crystal; space group; theory; result
tetragonal Cs2ZnCl4; I4/mmm; GGA-PBEsol; "elastic constant C13 12.42 GPa; elastic constant C33 35.92 GPa; elastic constant C44 4.27 GPa; Poisson's ratio (Hill average) 0.314; longitudinal speed of sound in a polycrystal 2.828 km/s; transverse speed of sound in a polycrystal 1.473 km/s"
tetragonal Ag4Cl3Br; I-42m; GGA-PBEsol; "elastic constant C13 37.54 GPa; elastic constant C33 40.18 GPa; elastic constant C44 4.55 GPa; Poisson's ratio (Hill average) 0.465"
tetragonal AgGaSiSe4; I-4; GGA-PBEsol; "elastic constant C13 32.24 GPa; elastic constant C33 57.79 GPa; elastic constant C44 29.93 GPa; Poisson's ratio (Hill average) 0.265; longitudinal speed of sound in a polycrystal 3.561 km/s; transverse speed of sound in a polycrystal 2.015 km/s"
rhombohedral AgIn2BiI6; R3; GGA-PBEsol; "elastic constant C13 17.98 GPa; elastic constant C33 23.65 GPa; elastic constant C44 5.56 GPa; Poisson's ratio (Hill average) 0.416; longitudinal speed of sound in a polycrystal 2.205 km/s; transverse speed of sound in a polycrystal 0.836 km/s"
tetragonal BeZnS2; I-42d; GGA-PBEsol; "elastic constant C13 66.66 GPa; elastic constant C33 125.5 GPa; elastic constant C44 62.73 GPa; Poisson's ratio (Hill average) 0.270; longitudinal speed of sound in a polycrystal 6.597 km/s; transverse speed of sound in a polycrystal 3.704 km/s"
rhombohedral CaLaPTe; R3m; r²SCAN; "elastic constant C13 34.65 GPa; elastic constant C33 86.27 GPa; elastic constant C44 38.61 GPa; Poisson's ratio (Hill average) 0.240; longitudinal speed of sound in a polycrystal 4.608 km/s; transverse speed of sound in a polycrystal 2.693 km/s"
trigonal Mg4Zn2S3Se3; P3m1; r²SCAN; "elastic constant C13 38.93 GPa; elastic constant C33 101.4 GPa; elastic constant C44 17.94 GPa; Poisson's ratio (Hill average) 0.336; longitudinal speed of sound in a polycrystal 5.124 km/s; transverse speed of sound in a polycrystal 2.544 km/s"
rhombohedral Mg2HgZnS4; R3m; GGA-PBEsol; "elastic constant C13 43.29 GPa; elastic constant C33 103.3 GPa; elastic constant C44 15.90 GPa; Poisson's ratio (Hill average) 0.360; longitudinal speed of sound in a polycrystal 4.607 km/s; transverse speed of sound in a polycrystal 2.152 km/s"
tetragonal Pt3Ni2Cd; P4/mmm; GGA-PBEsol; "elastic constant C13 191.3 GPa; elastic constant C33 264.4 GPa; elastic constant C44 93.55 GPa; largest spin moment on one atom 0.680 μB; Poisson's ratio (Hill average) 0.350; longitudinal speed of sound in a polycrystal 4.437 km/s"
BaPdAgCd; R3m; GGA-PBEsol; "elastic constant C13 20.37 GPa; elastic constant C33 63.93 GPa; elastic constant C44 13.43 GPa; Drude plasma energy (mean over directions) 4.626 eV; Drude plasma energy (in the basal plane) 5.239 eV; Drude plasma energy (along c) 3.052 eV"
BaIrAs2; R-3m; GGA-PBEsol; "elastic constant C13 64.73 GPa; elastic constant C33 98.56 GPa; elastic constant C44 48.88 GPa; Drude plasma energy (mean over directions) 4.186 eV; Drude plasma energy (in the basal plane) 4.639 eV; Drude plasma energy (along c) 3.087 eV"
tetragonal MgAg2SiTe4; I-42m; GGA-PBEsol; "elastic constant C13 40.13 GPa; elastic constant C33 55.85 GPa; elastic constant C44 19.29 GPa; Poisson's ratio (Hill average) 0.364; longitudinal speed of sound in a polycrystal 3.494 km/s; transverse speed of sound in a polycrystal 1.617 km/s"
tetragonal Fe6ZnSi; P4/mmm; GGA-PBEsol; "elastic constant C13 195.0 GPa; elastic constant C33 253.4 GPa; elastic constant C44 160.2 GPa; largest spin moment on one atom 2.490 μB; Poisson's ratio (Hill average) 0.331; longitudinal speed of sound in a polycrystal 6.178 km/s"
tetragonal HfRh2Ga; I4/mmm; HSE; "elastic constant C13 166.9 GPa; elastic constant C33 295.1 GPa; elastic constant C44 99.88 GPa; Poisson's ratio (Hill average) 0.314; longitudinal speed of sound in a polycrystal 5.120 km/s; transverse speed of sound in a polycrystal 2.664 km/s"
tetragonal ZrIn2Al; I4/mmm; GGA-PBEsol; "elastic constant C13 48.04 GPa; elastic constant C33 171.0 GPa; elastic constant C44 68.24 GPa; Drude plasma energy (mean over directions) 4.545 eV; Drude plasma energy (in the basal plane) 4.669 eV; Drude plasma energy (along c) 4.287 eV"
tetragonal MoNi2Al; P4/mmm; r²SCAN; "elastic constant C13 181.1 GPa; elastic constant C33 266.3 GPa; elastic constant C44 154.8 GPa; Poisson's ratio (Hill average) 0.301; longitudinal speed of sound in a polycrystal 6.522 km/s; transverse speed of sound in a polycrystal 3.482 km/s"